Simulation summary

Crystal & Symmetry & Theory & ΔH$_{f}$ [eV/atom] \\
\hline
tetragonal Nb$_{4}$Ti$_{4}$Tl$_{3}$W$_{4}$ & I4/mmm, #139 & DFT (r2SCAN) & 0.02 \\
BaNb2O4 & Cmm2 & DFT (r2SCAN) & -2.84 \\
orthorhombic Cs$_{4}$PtSn$_{9}$ & Cmme, #67 & r2SCAN+rVV10 & -0.33 \\
Cs3C8 & R-3m & r2SCAN+rVV10 & -0.05 \\
orthorhombic GeSi$_{3}$Zr$_{2}$ & Pmma, #51 & DFT (r2SCAN) & -0.64 \\
Sc2WO6 & P42/mnm & r2SCAN+U & -3.20 \\
orthorhombic Mo$_{4}$TaV & Cmmm, #65 & DFT (r2SCAN) & -0.13 \\
TlLa11Nb4O28 & Pm & hybrid DFT (HSE06) & -3.23 \\